r2SCAN run on Rb3Hg2ZnF9 (P-3m1) finished: minimum Zn–F interatomic distance = 2.02 Å, minimum Hg–F interatomic distance = 2.27 Å, minimum Rb–F interatomic distance = 3.08 Å
r2SCAN run on BiOF (No. 57) finished: minimum Bi–O interatomic distance = 2.25 Å, minimum Bi–F interatomic distance = 2.50 Å
r²SCAN+rVV10 run on Ba8CuAu3 (R-3m) finished: minimum Ba–Cu interatomic distance = 3.22 Å, minimum Ba–Au interatomic distance = 3.24 Å
r²SCAN+rVV10 run on C4O2SCl4 (No. 15) finished: first-neighbor distance r(C–C) = 1.34 Å, minimum O–S interatomic distance = 1.44 Å, minimum C–Cl interatomic distance = 1.68 Å
r2SCAN run on AgInTeS4 (No. 74) finished: minimum Ag–S interatomic distance = 2.51 Å, minimum In–S interatomic distance = 2.62 Å, minimum Te–S interatomic distance = 2.69 Å
r2SCAN run on Y6Fe2In (No. 71) finished: first-neighbor distance r(Fe–Fe) = 2.21 Å, minimum Y–Fe interatomic distance = 2.87 Å, minimum Y–In interatomic distance = 3.13 Å
r²SCAN+rVV10 run on C5H5AgClN3O3 (No. 18) finished: minimum N–H interatomic distance = 1.02 Å, minimum C–H interatomic distance = 1.08 Å, minimum O–N interatomic distance = 1.25 Å, minimum C–N interatomic distance = 1.32 Å, minimum C–Cl interatomic distance = 1.73 Å, minimum Ag–N interatomic distance = 2.25 Å
r2SCAN run on V3B3C (No. 63) finished: first-neighbor distance r(B–B) = 1.71 Å, minimum V–C interatomic distance = 1.94 Å, minimum V–B interatomic distance = 2.18 Å
r2SCAN run on SrPb2NpO8 (No. 65) finished: minimum Np–O interatomic distance = 1.98 Å, minimum Pb–O interatomic distance = 2.17 Å, minimum Sr–O interatomic distance = 2.39 Å
r2SCAN run on LaNi3Ga2 (No. 191) finished: minimum Ni–Ga interatomic distance = 2.45 Å, first-neighbor distance r(Ni–Ni) = 2.53 Å, minimum La–Ni interatomic distance = 2.80 Å, minimum La–Ga interatomic distance = 3.10 Å
r2SCAN run on BaHgO2 (No. 182) finished: minimum Hg–O interatomic distance = 1.98 Å, minimum Ba–O interatomic distance = 2.66 Å
r2SCAN run on MgTiZn2 (P4/mmm) finished: minimum Mg–Zn interatomic distance = 2.75 Å, minimum Ti–Zn interatomic distance = 2.75 Å
r2SCAN run on Cs2KHfOF5 (No. 107) finished: minimum Hf–O interatomic distance = 1.87 Å, minimum Hf–F interatomic distance = 2.05 Å, minimum K–F interatomic distance = 2.58 Å, minimum Cs–F interatomic distance = 3.22 Å
r²SCAN+rVV10 run on Cs2RbBr3 (No. 71) finished: minimum Rb–Br interatomic distance = 3.44 Å, minimum Cs–Br interatomic distance = 3.56 Å
r2SCAN run on Ba2PbSi2O6(SO4) (No. 62) finished: minimum S–O interatomic distance = 1.47 Å, minimum Si–O interatomic distance = 1.61 Å, minimum Pb–O interatomic distance = 2.33 Å, minimum Ba–O interatomic distance = 2.80 Å
r2SCAN run on Ba3Sr2Ca2 (No. 12) finished: minimum Sr–Ca interatomic distance = 4.01 Å, minimum Ba–Ca interatomic distance = 4.19 Å
r2SCAN run on AgAu2Zn3 (No. 65) finished: minimum Au–Zn interatomic distance = 2.67 Å, minimum Ag–Zn interatomic distance = 2.73 Å
r²SCAN+rVV10 run on Tl2PtAs2S6 (P-3) finished: minimum As–S interatomic distance = 2.26 Å, minimum Pt–S interatomic distance = 2.39 Å, minimum Tl–As interatomic distance = 3.15 Å
r2SCAN run on NiP2 (Pnnm) finished: first-neighbor distance r(P–P) = 2.19 Å, minimum Ni–P interatomic distance = 2.24 Å
r2SCAN run on Ca5P9 (No. 43) finished: first-neighbor distance r(P–P) = 2.18 Å, minimum Ca–P interatomic distance = 2.83 Å
r2SCAN run on Li2MgHfS4 (No. 119) finished: minimum Hf–S interatomic distance = 2.50 Å, minimum Li–S interatomic distance = 2.57 Å, minimum Mg–S interatomic distance = 2.58 Å
r2SCAN run on Ag2PuF6 (No. 71) finished: minimum Pu–F interatomic distance = 2.21 Å, minimum Ag–F interatomic distance = 2.51 Å
r²SCAN+rVV10 run on Li3PaNp2Te6 (No. 12) finished: minimum Li–Te interatomic distance = 3.02 Å, minimum Pa–Te interatomic distance = 3.12 Å, minimum Np–Te interatomic distance = 3.15 Å
r2SCAN run on NiTa8Se8 (No. 62) finished: minimum Ni–Ta interatomic distance = 2.47 Å, minimum Ta–Se interatomic distance = 2.58 Å
r2SCAN run on ScZr2Rh (No. 139) finished: minimum Sc–Rh interatomic distance = 2.80 Å, minimum Zr–Rh interatomic distance = 2.84 Å, first-neighbor distance r(Zr–Zr) = 3.13 Å
r²SCAN+rVV10 run on C8H8INO4S (No. 2) finished: minimum H–O interatomic distance = 1.01 Å, minimum H–N interatomic distance = 1.02 Å, minimum C–H interatomic distance = 1.08 Å, minimum C–O interatomic distance = 1.23 Å, first-neighbor distance r(C–C) = 1.39 Å, minimum O–S interatomic distance = 1.44 Å
r2SCAN run on Ag2ZnSn (No. 123) finished: minimum Ag–Zn interatomic distance = 2.75 Å, first-neighbor distance r(Sn–Sn) = 2.98 Å
r2SCAN run on PdPt6Zn (P4/mmm) finished: first-neighbor distance r(Pt–Pt) = 2.73 Å, minimum Pt–Zn interatomic distance = 2.73 Å, minimum Pd–Pt interatomic distance = 2.77 Å
r²SCAN+rVV10 run on LaCeAg2Sb4 (P4mm) finished: minimum Ag–Sb interatomic distance = 2.86 Å, first-neighbor distance r(Sb–Sb) = 3.10 Å, minimum Ce–Sb interatomic distance = 3.23 Å, minimum La–Sb interatomic distance = 3.27 Å
r2SCAN run on Ti3MnNi2Ga3 (No. 189) finished: minimum Ti–Mn interatomic distance = 2.41 Å, minimum Ti–Ni interatomic distance = 2.57 Å, minimum Ni–Ga interatomic distance = 2.63 Å
r2SCAN run on Ca4Pd3Au (No. 123) finished: minimum Ca–Pd interatomic distance = 3.04 Å, minimum Ca–Au interatomic distance = 3.08 Å
r2SCAN run on LaPtCuGa2 (No. 129) finished: minimum Cu–Ga interatomic distance = 2.46 Å, minimum Pt–Ga interatomic distance = 2.55 Å, minimum La–Cu interatomic distance = 3.22 Å